Calculated properties

compound; space group; system; theory; remark; result
reaction Rh(CH2CHCHCH2)(Cp)* + O* → Rh(CH2CHCHCH)(Cp)* + OH* on Rh(111); -; -; harmonic transition-state theory on optB88-vdW//rev-vdW-DF2; "the same calculation in rev-vdW-DF2 missed its lab check on barriers; an adsorbate's ring lies on the surface, and has nearly left its metal"; "common logarithm of the rate constant of the forward reaction in s⁻¹ per site, at 200 °C and unit coverages -2.1; common logarithm of the rate constant of the forward reaction in s⁻¹ per site, at 300 °C and unit coverages 0.5; common logarithm of the rate constant of the forward reaction in s⁻¹ per site, at 400 °C and unit coverages 2.3"
Mo substituting for Al at the Σ5 (210)[001] symmetric tilt grain boundary in RuAl with the CsCl structure; -; solute at its minimum-energy site, area per solute 1.19 nm²; r²SCAN; -; "nearest Ru neighbor distance of the Mo solute 2.55 Å; nearest Al neighbor distance of the Mo solute 2.86 Å; q_Bader of the Mo solute 0.84 e; Voronoi volume of the Mo solute 14.4 Å^3"
amorphous multicomponent oxide with In, Ga and Zn cations in a mole ratio of 5:1:6; -; "O atom (bonded to 1 In and 2 Zn; 2.66 Å from the defect) at interstitial H (charge -1; as H on metal; nearest metals Zn at 1.7 Å, In at 1.9 Å, Zn at 2.2 Å, Zn at 3.3 Å and In at 3.5 Å)"; r²SCAN; "not checked against measurements; a learned potential made the glass; usually not the lowest form at this charge; without the cell's charged background, about 0.2 eV higher per unit of positive charge; with the core hole its sign may differ"; "initial-state contribution to the O 1s binding energy shift from the average over O atoms in the defect-free film -0.64 eV; defect-induced initial-state shift in the O 1s binding energy of the same atom -0.31 eV"
bare NiAl(110); -; ordered monolayer of the phosphonic acid C4H11O3P (R-PO(OH)2 → RPO3H* + ½ H2, R = butyl), 4.33 molecules per nm², 1 per cell; optB88-vdW on rev-vdW-DF2 geometries; "this kind of calculation missed its lab check; such changes were mostly too negative; noisy by about 0.05 eV"; change in work function after coating (Δφ) -1.89 eV
cubic AlCo; Pm3̄m, cubic; uniaxial strain ⊥ (100), zero transverse strain; RPBE; past the first instability in r2SCAN; "true stress in tension at 30% strain 29.3 GPa; true stress in tension at 33% strain 30.3 GPa; true stress in tension at 36% strain 31.3 GPa; true stress in tension at 39% strain 32.1 GPa; true stress in tension at 42% strain 32.8 GPa; true stress in tension at 45% strain 33.4 GPa"
CoH* + H* -> Co* + H₂* on CoSi₂(110) (Co/Si termination); -; -; optB88-vdW//rev-vdW-DF2; "the same calculation in rev-vdW-DF2 missed its lab check; only an estimate, as no saddle converged"; activation energy relative to the separately adsorbed reactants 0.38 eV
cubic Mo; Im3̄m, cubic; random substitution of molybdenum by niobium, N_defects/N_sites = 6.0/100, static ions, directional average; r²SCAN + Kubo-Greenwood on PBEsol geometries; -; "electrical resistivity in the T → 0 limit 2.0 micro-ohm cm; ρ_res/c (c = defect concentration) 0.33 μΩ cm per % of sites"
unmodified rhenium (0001); -; ordered monolayer of the thiol C12H26S (R-SH → RS* + ½ H2, R = dodecyl), 5.08 molecules/nm², 1 per cell; r²SCAN+rVV10 on rev-vdW-DF2 geometries; "this kind of calculation missed its lab check; such changes were mostly too negative"; change in work function after coating (Δφ) -1.85 eV
zinc blende Zn0.67Mg0.33O with Li on 8.33% of the cation sites and compensating vacancies on 4.17% of the O sites; -; stress-free, one quasi-random Zn28Mg16Li4O46 cell; LDA; not checked against measurements; energy difference from the wurtzite phase, E − E_wurtzite 32.7 meV per formula unit
gaseous InCl2Br; -; name: bromodichloroindium; binary-encounter-Bethe (BEB) theory on G0W0 levels//ωB97X-D3(BJ); not checked against measurements; electron ionization (EI) cross-section peak energy 70 eV
the aqueous conversion of [Ag(C3H3O4)(H2O)2] (distorted T-shaped, singlet, ligand bound by 1 carboxyl O, protonated at carboxyl O) to [Ag(C3H3O4)(H2O)] (linear, singlet, ligand bound by 1 carboxyl O, protonated at carboxyl O); -; "balanced by liquid water; ligand, in any protonation state: malonate"; LC-ωPBE-D3(BJ)/SMD//B3LYP-D4 with no outer waters; not checked against measurements; standard Gibbs free energy change at 25 °C -4.7 kJ mol⁻¹
Si(100)-(2×1):Br with Br–Si–Si–Br dimers; -; "surface Br atom (bonded to Al of the adsorbate; 2.7 Å above the adsorbate-free surface's top heavy atom) beside reacted AlMe3 (split into C2H6AlBr (with Br from the slab, with no bond to the surface) and CH3 (on Si)), surface coverage 0.85 nm⁻²"; r²SCAN ΔSCF on r²SCAN+rVV10 geometries; "its lab check passed, but had no case like this; other products may be lower"; binding energy E_b of the bromine 3d5/2 level with respect to the vacuum level of the surface without adsorbates (calibrated to one measured line) 74.35 eV
the reaction SiH3CH3* → SiH2CH3* + H* on Si-terminated tetragonal WSi2(112) precovered with 4.8 CH3 per nm²; -; 1.24 nm² cell; harmonic transition-state theory on RPBE//rev-vdW-DF2; "the surface itself rearranges; the layer rearranges into a higher form than its reference, and a lower one may exist; the barrier may be too low, as DFT didn't follow the whole path; DFT didn't follow the whole path"; "log10 of the backward rate constant in site⁻¹ s⁻¹ at 300 °C and unit coverages 2.8; log10 γ (reaction probability per gas-phase collision with the surface, no blocking by the layer, 300 °C) -20.4"
β-Ga₂O₃; -; Sr_Ga defect, charge +2, spin 3/2, on the Ga site with 6 O at a mean 2.00 Å, about Cs symmetry, nucleus: Ga with 4 O at 1.81 to 1.87 Å, 3.89 Å from the atom with the most spin, mean of 2 alike; r²SCAN on HSE06 geometries; "a lower, rearranged state exists; a state with opposed spins is lower; the ground state is unsure; the isotropic part lacks core polarization; in a test radical the isotropic part was over 25% off the all-electron value"; "⁶⁹Ga isotropic hyperfine coupling -19.9 MHz; axial hyperfine coupling constant b of ⁶⁹Ga (with A∥ = a + 2b) -0.32 MHz"
reactant complex of the gas-phase reaction Mo(cyclo[CH2CHCHCHCHCHCH])(CO)2 + Si(CH3)(OSiH3)3 → Mo(cyclo[CH2CHCHCHCHCHCH])(Si(OSiH3)3)(CH3)(CO)2; -; "singlet; second reactant: a molecular model of a methyl; surface modeled: a low-k organosilicate"; ωB97M-V//ωB97X-D3(BJ); not checked against measurements; enthalpy relative to the separated reactants at 298 K -123.7 kJ mol⁻¹
free-standing GeO₂(101) thin film (rutile, P42/mnm, 6 cation layers); -; 2×1 slab, coverage of 2 HF per 46 Å² on each face; r²SCAN+rVV10; not checked against measurements; "avg. bond length of surface F (bound to 1 cation) 1.77 Å; average Bader charge of surface F bonded to 1 cation -0.72 e; mean bond distance from surface O to its 2 nearest-neighbor cations 1.80 Å; mean net Bader charge of surface O coordinated to 2 metal atoms -1.23 e; mean bond distance from surface O to its 3 nearest-neighbor cations 1.93 Å; mean net Bader charge of surface O coordinated to 3 metal atoms -1.28 e"
polar orthorhombic (Pca21) ZrO2 with In on 6.25% of the cation sites and compensating vacancies on 1.56% of the O sites; -; (111) film at +2% biaxial strain, one quasi-random Zr30In2O63 cell, lowest unconstrained path found for polarization reversal in 32 formula units; HSE06 on r²SCAN+rVV10 geometries; "not checked against measurements; its saddle is one of uniform reversal"; polarisation switching barrier 13.2 meV per formula unit
Ti/Cu(111) (single adatom, 1.5% biaxial compression); -; -; transition-state theory on PBEsol with r²SCAN+rVV10's prefactor; "not checked against measurements; only a scale, as the barrier is under 3 kT"; "per-path rate constant for hopping in the lowest-barrier direction at 25 °C 1.4e+12 s⁻¹; per-path rate constant for hopping in the lowest-barrier direction at 100 °C 1.5e+12 s⁻¹; per-path rate constant for hopping in the lowest-barrier direction at 250 °C 1.6e+12 s⁻¹; per-path rate constant for hopping in the lowest-barrier direction at 400 °C 1.7e+12 s⁻¹"
tetragonal Al₃Ru₂; I4/mmm, tetragonal; vacancy-mediated rhodium diffusion, initial configuration Rh on Al site plus V(Al), ground-state pair has Rh shifted to the Ru site; PBEsol on r²SCAN geometries; "not checked against measurements; an upper bound; activation energies built on it missed their lab check"; "migration energy in the (001) plane 1.41 eV; upper bound on the migration barrier for three-dimensional diffusion 3.52 eV; highest transition-state energy among the impurity hops, referenced to the ground-state impurity–vacancy complex 1.28 eV"
indium adatom on free-standing single-layer 1T-ZrS₂; -; -; HSE; "depends on the cell's size; not checked against measurements"; binding energy of the free neutral atom to the sheet (positive if bound) 2.09 eV
InGaZnO₄ in the R3m structure with 11.1% V occupancy of the Zn positions (dopant density 1.4×10²¹ cm⁻³); -; ordered uncharged dopants in a crystal with separate gallium and zinc layers, r2SCAN-optimized lattice of the undoped material, spin-orbit effects ignored; LAK on r²SCAN geometries; not checked against measurements; "mean energy of the lowest majority-spin V d level in the conduction band above the valence band edge 4.30 eV; lower edge of the lowest majority-spin V d band in the conduction band relative to the VBM 4.07 eV; upper band edge of the lowest majority-channel V d state in the conduction band relative to the VBM 4.43 eV; occupied fraction of the lowest V d-derived majority-spin level inside the conduction band 0.0 %; V contribution to the lowest V d level in the conduction band, majority-spin channel 70 %"
AlN; -; Cr_Al defect, charge -1, spin 2, about C3v symmetry, nucleus: Al with 4 N at 1.83 to 1.91 Å, 3.12 Å from the atom with the most spin, mean of 6 alike; DD-PBE0 on HSE06 geometries; -; "²⁷Al nuclear quadrupole coupling constant (NQCC) -5.06 MHz; spin density integrated over the atom's Voronoi cell 0.019 electrons"
hydroxylated α-Al₂O₃(0001) surface with 15.3 bridging OH groups per nm²; -; "band of the bend of OH bonded to two Al and Zn (the 2nd highest in wavenumber of 3 such; one mode per cell) at the reacting site after the step O-SiMe3* + ZnEt2 → O-ZnEt* + SiMe3Et (earlier: SiMe3(NMe2) binds at O-H and loses NMe2 as HNMe2), lateral cell size 1.4 nm²"; r²SCAN+rVV10; "such values missed their lab check in r2SCAN+rVV10; the product may have lower forms"; "harmonic frequency 1029 cm-1; harmonic freq. (deuterated, H → D) 759 cm-1"
β-Si₃N₄; -; Tc_Si defect, charge +2, spin 1/2, about Cs symmetry, nucleus: N with 2 Si at 1.78 to 1.79 Å and 1 Tc at 1.83 Å, 1.83 Å from the atom with the most spin; HSE; -; "isotropic ¹⁴N hfcc -3.89 MHz; ¹⁴N anisotropic hyperfine constant b (A∥ = a + 2b) 2.28 MHz; e²Qq/h (¹⁴N) 0.89 MHz; asymmetry parameter of the electric-field-gradient (EFG) tensor 0.15; spin density integrated over the atom's Voronoi cell 0.008 electrons; net s-electron spin within the atom's projector augmented-wave sphere -0.001 electrons"
cubic AlGa₇As₈; F4̄3m, cubic; Re_Al defect, ordered phase of the alloy; DD-RSH-CAM; -; highest stable charge state 1 e
gaseous AuMe(CO); -; name: carbonyl(methyl)gold; binary-encounter-Bethe (BEB) theory on G0W0 levels//ωB97X-D3(BJ); not checked against measurements; "10 eV total electron ionisation (EI) cross-section 0.0818 Å²; 12 eV total electron ionisation (EI) cross-section 0.582 Å²; 15 eV total electron ionisation (EI) cross-section 2.15 Å²; 20 eV total electron ionisation (EI) cross-section 4.81 Å²; 30 eV total electron ionisation (EI) cross-section 8.75 Å²; 50 eV total electron ionisation (EI) cross-section 12.0 Å²"
α-quartz SiO₂(0001) (9.7 geminal silanols nm⁻²); -; band of the symmetric C-H stretch of CH3 bonded to Si (3 modes per cell) at the reacting site after the step O-H* + SiMe3(NMe2) → O-SiMe3* + HNMe2, lateral cell size 1.4 nm²; rev-vdW-DF2; "not checked against measurements; the product may have lower forms"; IR intensity per cell with the field normal to the surface 3.3 km/mol
otherwise adsorbate-free Ge(001)-(2×1); -; reaction Br* + H* → HBr(g) (recombinative desorption) at the two atoms of one dimer (Ge-Br and Sn-H), 2.56 nm² slab cell; rev-vdW-DF2//r²SCAN+rVV10; not checked against measurements; "energy of reaction to the separated products 1.41 eV; energy of reaction to the adsorbed products (desorption not included) 1.11 eV; energy of desorption of the gaseous product 0.30 eV"
clean (0001) surface of hexagonal La₂O₃; -; "O atom (bonded to Ru, and to La of the surface; one of 3 alike) of intact adsorbed RuO4, surface coverage 0.83 nm⁻²"; r²SCAN ΔSCF on r²SCAN+rVV10 geometries; not checked against measurements; O 1s BE shift, initial-state part (reference: O bonded to Ru in gas-phase RuO₄) -1.42 eV
diamond-cubic Ge; Fd-3m; Al on Ge's site next to S on Ge's site, net spin 1 μB at charge 0 and 0 μB at charge -1; HSE; "it has rearranged away from the named sites; one vibration describes it poorly; from an extrapolated curve; such barriers missed their lab check, and real ones can be far lower"; E_b,p (classical, CC diagram, q = -1 before capture) 0.00 eV
MgO; -; Nb_Mg defect, net magnetization 2 μB (q = +1), 3 μB (q = 0); DD-r²SCAN; such values missed their lab check; "Franck–Condon shift d_FC in charge state +1, from the geometry of charge state 0 1.30 eV; S (q = +1, from the q = 0 geometry) 16; effective harmonic phonon energy of the q = +1 potential energy curve in the +1/0 configuration coordinate diagram 80 meV; Franck–Condon shift d_FC in charge state 0, from the geometry of charge state +1 1.32 eV; S (q = 0, from the q = +1 geometry) 16; effective harmonic phonon energy of the q = 0 potential energy curve in the +1/0 configuration coordinate diagram 79 meV"
bare (110) face of GaAs; -; "C atom (bonded to 3 H and Ga; C-Ga 1.96 Å) of intact adsorbed GaMe3, surface coverage 0.74 nm⁻²"; HSE06 ΔSCF on r²SCAN+rVV10 geometries; "its lab check passed, but had no case like this; at best metastable, as a reacted form is lower"; binding energy E_b of the carbon 1s level with respect to the vacuum level of the surface without adsorbates (calibrated to one measured line) 288.14 eV